First-principles data

The reaction O-H* + AsH3 → O-AsH2* + H2 on dried amorphous SiO2 with 1.4 × 10¹⁴ free OH/cm² and strained, exposed surface Si (simulation cell cross-section 1.45 nm²) was studied in optB88-vdW//r2SCAN+rVV10 (remark: r2SCAN+rVV10 missed its lab check on barriers; one patch of a glass that a learned potential made; the slab has a lower form), where its activation energy Ea referenced to the adsorbed state equals 2.27 eV and its ΔETS (vs. separated reactants) equals 1.85 eV.

Within rev-vdW-DF2//r2SCAN+rVV10, the reaction MoOF4 → MoOF4* (in which the surface's Si-H bond parts) on 2×1-reconstructed Si(100) with both atoms of each dimer terminated by one H apiece (simulation cell cross-section 1.18 nm²) (remark: r2SCAN+rVV10 missed its lab check on barriers; a higher saddle may lie on the way; a spin crossing wasn't calculated; an electron probably moves on adsorption; its electronic state is in doubt; the path was followed in a higher electronic state) is found to have an activation energy Ea referenced to the adsorbed state of 1.29 eV.